DD-r2SCAN + one-dimensional multiphonon theory with HSE06 coupling predicts that C at the O position (CO) in monoclinic ZrO2 (O site in a shell of 3 Zr, mean radius 2.09 Å, charge states +5 and +4 with net moments of 1 μB and 0 μB respectively, the +5 state being metastable) (remark: it has rearranged away from the named sites; one charge is never the lowest (negative U); one vibration describes it poorly; the host also self-traps holes; the repulsion is overstated; such values missed their lab check badly, and real capture can be far faster) has a direct non-radiative multiphonon capture cross-section for holes at room temperature, defect initially in charge state +4 of 1.9e-23 cm².

r2SCAN on HSE06 geometries gives Os on Ga's site in InGaZnO4 (space group P2/m) (Ga and Zn ordered in rows, charge 0, spin 3/2, about Cs symmetry, nucleus: Ga with 5 O at 1.84 to 2.24 Å, 3.44 Å from the atom with the most spin, mean of 2 alike) a ⁶⁹Ga quadrupole coupling constant of 15.7 MHz and an atomic spin population (Voronoi partitioning) of 0.016 electrons.

r2SCAN ΔSCF on r2SCAN+rVV10 geometries predicts that an O atom (in CHO2; bonded to C, and to Ti of the surface; one of 2 alike) of reacted HCOOH (split into CHO2 (on Ti) and H (on O)) on pristine (110) facet of rutile-type TiO2 (surface concentration Γ = 0.87 nm⁻²) (remark: not checked against measurements; other products may be lower) has an O 1s binding energy minus that of O bonded to C in gaseous HCOOH of -0.79 eV, an initial-state contribution to the oxygen 1s chemical shift from oxygen bonded to carbon in HCOOH vapour of 1.66 eV and a screening contribution to the O 1s binding energy shift with respect to O bound to C in gaseous HCOOH of -2.45 eV.

r2SCAN+rVV10 predicts that the reaction Zn-O-H* + Ti(OMe)4 → Zn-O-Ti(OMe)3* + MeOH (next cycle's ligand exchange; following O-H* + ZnMe2 → O-ZnMe* + CH4 and then O-ZnMe* + H2O → O-Zn(OH)* + CH4; the grafted Zn is bonded to one O and one OH of the surface) on α-cristobalite SiO2(101) surface with 4.9 single silanol groups/nm² (1.63 nm² surface cell) has a highest occupied level of the slab relative to the vacuum level after the reaction and removal of any gaseous product of -6.59 eV, a slab ε_LUMO referenced to the vacuum level (after the step, any evolved gas removed) of -2.16 eV and a shift in the cell's dipole toward the vacuum after the step and purge of any gaseous product, referenced to the pre-step surface of 0.81 e Å.